[r²SCAN] hexagonal aluminum carbide (AlC2) in P6/mmm, on the lattice of AlB2: density of states within about 0.2 eV of the Fermi level = 0.363 states/eV per atom, mean Fermi velocity = 9.513 10⁵ m/s